TiSi2O6 [C2, monoclinic] (under uniaxial strain of +3.6% in the [010] direction) was studied in LDA, where its volume equals 14.2 Å³ per atom.
CsCdCO3F [P-6m2, hexagonal] was studied in BLYP, where its volume equals 17.1 Å³ per atom.
RhFeBi2O8 [Cmmm, orthorhombic] was studied in SevenNet-l3i5 (machine-learned potential), where its volume equals 12.9 Å³ per atom.
LiRhNiGa [F-43m, cubic] was studied in LDA, where its volume equals 11.5 Å³ per atom.